DFT results

Compound & Space group & System & Method & Result \\
\hline
YAu$_{8}$Al$_{4}$ & P$\bar{1}$ & neutral Y on the Au site (YAu) (next to 4 Al, 5 Au and 1 Y), pure-element reservoirs, 26-atom supercell & r2SCAN meta-GGA & formation energy -1.60 eV \\
copper germanium sulphide (Cu$_{2}$GeS$_{3}$) & Imm2 & Te-on-S substitution (TeS) (next to 2 Cu and 2 Ge), 1 in every 15 substituted & r2SCAN meta-GGA & density of states within about 0.4 eV of the Fermi level 0.095 states/eV per atom \\
GaAlP$_{2}$ & C2 & Pb-on-Ga substitution (PbGa) (site 3 of 3), 1 in every 9 substituted & r2SCAN meta-GGA & substitution energy 2.39 eV \\
Heusler Co$_{2}$MnGa & Fm$\bar{3}$m & As-on-Co substitution (AsCo), 1 in every 16 substituted & r2SCAN meta-GGA & density of states within about 0.4 eV of the Fermi level 0.623 states/eV per atom; spin polarisation near the Fermi level 2.66 %; net spin moment of the cell 39.85 μB; largest spin moment on one atom 3.206 μB \\
Co$_{4}$Ni$_{5}$ (100) & I4/mmm & 7.4 Å thick & DFT (PBEsol) & density of states within about 0.2 eV of the Fermi level 1.256 states/eV per atom; spin polarisation near the Fermi level -73.83 %; largest spin moment on one atom 1.911 μB \\
La$_{3}$CoBi & R$\bar{3}$m & - & r2SCAN meta-GGA & density of states within about 0.4 eV of the Fermi level 0.878 states/eV per atom \\
Na3ErCl6 & P21/c & - & HSE06 hybrid DFT & net magnetic moment 0.30 μB/atom \\
B$_{4}$P$_{2}$AsSb (010) & Cm & 5.0 Å thick & DFT (PBEsol) & surface energy 1.50 J/m2 \\